Computed values

We ran r2SCAN+rVV10 on C16H12N6O6 (P21/c) and found that its me* is 4.80 mₑ.